Calculated properties

Ga2Al3Sb5 in Imm2 by HSEsol -> theoretical band gap 1.43 eV